First-principles data

formula & system & method & remark & thermodynamic threshold (T = 0 K) [eV] \\
\hline
gas-phase dissociative electron attachment e⁻ + MgH(NEt2) → MgH + NEt2⁻ & - & B2GP-PLYP-D3(BJ)//ωB97X-D3(BJ) & not checked against measurements & 2.40 \\
gas-phase dissociative ionization e⁻ + TeMePh → TeMe⁺ + Ph + 2 e⁻ & - & B2GP-PLYP-D3(BJ)//ωB97X-D3(BJ) & not checked against measurements & 11.03 \\
gas-phase dissociative ionization e⁻ + PH2(NMe2) → PH2 + NMe2⁺ (rearranged) + 2 e⁻ & - & B2GP-PLYP-D3(BJ)//ωB97X-D3(BJ) & not checked against measurements & 8.49 \\
gas-phase dissociative electron attachment e⁻ + GeMe3(O2CH) → GeMe2(O2CH)⁻ (rearranged) + CH3 & - & CCSD(T)//ωB97X-D3(BJ) & not checked against measurements & 1.42 \\
the gas-phase dissociative ionization e⁻ + Co(CF3)(CO)4 → Co(CO)4⁺ + CF3 + 2 e⁻ & - & ωB97M-V//ωB97X-D3(BJ) & not checked against measurements; a ground state's spin is unsure & 9.21 \\
the gas-phase dissociative ionization e⁻ + As(OH)(OiPr)2 → As(OiPr)2⁺ + OH + 2 e⁻ & - & B2GP-PLYP-D3(BJ)//ωB97X-D3(BJ) & not checked against measurements & 10.35 \\
the gas-phase dissociative electron attachment e⁻ + CoH(iPr-amd) → CoH⁻ + iPr-amd & iPr-amd: N,N'-diisopropylacetamidinato & r2SCAN-D4//ωB97X-D3(BJ) & not checked against measurements; a ground state's spin is unsure & 2.71 \\
the gas-phase dissociative ionization e⁻ + YH(OiPr)2 → Y(OiPr)2⁺ + H + 2 e⁻ & - & ωB97M-V//ωB97X-D3(BJ) & not checked against measurements & 8.31 \\
the gas-phase dissociative electron attachment e⁻ + Sb(NHMe)3 → Sb(NHMe)2 + NHMe⁻ & - & PBE0-D3(BJ)//ωB97X-D3(BJ) & not checked against measurements & 2.23 \\
gas-phase dissociative electron attachment e⁻ + Sn(allyl)Me3 → SnMe3 + allyl⁻ & - & CCSD(T)//ωB97X-D3(BJ) & not checked against measurements & 1.95 \\
gas-phase dissociative ionization e⁻ + S(OEt)2 → S(OEt)⁺ + OEt + 2 e⁻ & - & PBE0-D3(BJ)//ωB97X-D3(BJ) & not checked against measurements; a structure keeps a stray imaginary mode & 11.13 \\
gas-phase dissociative electron attachment e⁻ + SeH(NEt2) → SeH⁻ + NEt2 & - & ωB97M-V//ωB97X-D3(BJ) & not checked against measurements & -0.13 \\
gas-phase dissociative electron attachment e⁻ + GaMe3(PH3) → GaMe2(PH3)⁻ (as loosely held pieces) + CH3 & - & r2SCAN-D4//ωB97X-D3(BJ) & not checked against measurements & 2.26 \\
gas-phase dissociative ionization e⁻ + PhPO3H2 → C6H6O2P (SMILES O=[P](O)c1ccccc1) + OH⁺ + 2 e⁻ & parent molecule: phenylphosphonic acid & CCSD(T)//ωB97X-D3(BJ) & not checked against measurements & 18.02 \\
gas-phase dissociative ionization e⁻ + MoO2Cl(NMe2) → MoO2Cl + NMe2⁺ (rearranged) + 2 e⁻ & - & CCSD(T)//ωB97X-D3(BJ) & not checked against measurements; some of this molecule's thresholds have a large triples correction & 9.50 \\
the gas-phase dissociative electron attachment e⁻ + Sc(SMe)3 → Sc(SMe)2⁻ (rearranged) + SMe & - & B2GP-PLYP-D3(BJ)//ωB97X-D3(BJ) & not checked against measurements & 3.05 \\
gas-phase dissociative electron attachment e⁻ + V(NtBu)I3 → V(NtBu)I2⁻ + I & - & ωB97M-V//ωB97X-D3(BJ) & not checked against measurements; far from the other functionals; the double hybrid and the other functionals disagree & -0.92 \\
gas-phase dissociative ionization e⁻ + Ru(NMe2)2 → Ru(NMe2) + NMe2⁺ (rearranged) + 2 e⁻ & - & PBE0-D3(BJ)//ωB97X-D3(BJ) & not checked against measurements & 8.70 \\
the gas-phase ion-pair formation e⁻ + NbF5(OMe2) → NbF5⁻ + Me2O⁺ + e⁻ & - & r2SCAN-D4//ωB97X-D3(BJ) & not checked against measurements & 8.89 \\
reaction NbCl5(C2H4)(g) + e⁻ → NbCl4(C2H4)⁺(g) + Cl(g) + 2e⁻ & - & ωB97M-V//ωB97X-D3(BJ) & not checked against measurements & 10.46 \\
gas-phase ion-pair formation e⁻ + Y(vinyl)3 → Y(vinyl)2⁺ + C2H3⁻ + e⁻ & - & CCSD(T)//ωB97X-D3(BJ) & not checked against measurements & 8.25 \\
gas-phase dissociative ionization e⁻ + S(OH)(OtBu) → S(OtBu)⁺ (as loosely held pieces) + OH + 2 e⁻ & - & ωB97M-V//ωB97X-D3(BJ) & not checked against measurements & 10.98 \\
the gas-phase dissociative electron attachment e⁻ + La(NH2)(OiPr)2 → La(OiPr)2 + NH2⁻ & - & r2SCAN-D4//ωB97X-D3(BJ) & not checked against measurements & 3.07 \\
the gas-phase ion-pair formation e⁻ + Zr(vinyl)(NMe2)3 → Zr(vinyl)(NMe2)2⁺ + NMe2⁻ + e⁻ & - & r2SCAN-D4//ωB97X-D3(BJ) & not checked against measurements & 8.46 \\
electron attachment to an isolated TaF4(NiPr2) molecule with dissociation into neutral TaF4 and the NiPr2⁻ anion & - & PBE0-D3(BJ)//ωB97X-D3(BJ) & not checked against measurements & 3.06 \\
gas-phase dissociative ionization e⁻ + Pt(MeCp)HMe2 → PtHMe2⁺ + MeCp + 2 e⁻ & - & PBE0-D3(BJ)//ωB97X-D3(BJ) & not checked against measurements & 10.16 \\
the gas-phase dissociative ionization e⁻ + BH(iPr)2 → BH(iPr)⁺ (rearranged) + iPr + 2 e⁻ & - & r2SCAN-D4//ωB97X-D3(BJ) & not checked against measurements & 10.40 \\
the gas-phase dissociative electron attachment e⁻ + BMe2Ph → BMePh⁻ + CH3 & - & r2SCAN-D4//ωB97X-D3(BJ) & not checked against measurements; a ground state's spin is unsure & 3.71 \\
the gas-phase dissociative electron attachment e⁻ + Sn(OH)(iPr-amd) → Sn(OH) + iPr-amd⁻ & iPr-amd: N,N'-diisopropylacetamidinato & r2SCAN-D4//ωB97X-D3(BJ) & not checked against measurements & 1.66 \\
gas-phase dissociative ionization e⁻ + IrCp(N2) → IrCp⁺ + N2 + 2 e⁻ & - & CCSD(T)//ωB97X-D3(BJ) & not checked against measurements & 7.89 \\
gas-phase dissociative electron attachment e⁻ + SbMe2(OiPr) → SbMe(OiPr) + CH3⁻ & - & PBE0-D3(BJ)//ωB97X-D3(BJ) & not checked against measurements & 2.53 \\
the gas-phase dissociative electron attachment e⁻ + SbH2(NHtBu) → SbH2 + NHtBu⁻ & - & B2GP-PLYP-D3(BJ)//ωB97X-D3(BJ) & not checked against measurements & 1.62 \\